{"formula": "shorted metal-ferroelectric-metal structure of Pca2_1 Hf₀.₅Zr₀.₅O₂(001) with Mo(110) as top and bottom electrodes", "case": "8 cation planes thick, ordered alloy, bcc Mo strained to fit the film, abrupt single-domain model, polarization counted from cubic fluorite, with 1/2 O removed and 1/2 F added for each outermost cation at its top interface, at the top electrode", "xc": "LDA on r2SCAN+rVV10 geometries", "remark": "the same calculation in r2SCAN+rVV10 missed its lab check; includes any change in the interface's bonding", "n-type Schottky barrier for P away from the electrode relative to P toward it [eV]": 0.05}
{"formula": "CH2C adsorbed on Pt(111)", "xc": "r2SCAN+rVV10//rev-vdW-DF2", "remark": "the same calculation in rev-vdW-DF2 missed its lab check", "ΔE_form (ref. CH₄(g) and H₂(g)) [eV]": 1.58}